| Crystal | Case | Theory | Remark | Segregation energy relative to a substitutional site in bulk Mo (negative = favorable segregation) [eV] |
|---|---|---|---|---|
| grain-boundary Rh in bcc Mo, S3 (111)[1-10] symmetric tilt boundary | substituting on the most compressed Mo site, one solute atom per 0.69 nm² | r²SCAN | this method missed its lab check | -1.39 |